crystal  space group  method  density [g/cm³]  energy above competing phases [meV/atom]  cohesive energy [eV/atom]
PaKF6  Cmme  DFT (r2SCAN)  4.75  -35  5.46